Calculated properties

Within r2SCAN+rVV10, MoTiSe4 (Pmma, #51) (at 1 GPa) is found to have a theoretical band gap of 0.00 eV.
Within DFT (PBEsol), Al2GaInSb4 (Pm, #6) (-1.5% uniaxial strain along [001]) is found to have a theoretical band gap of 0.19 eV.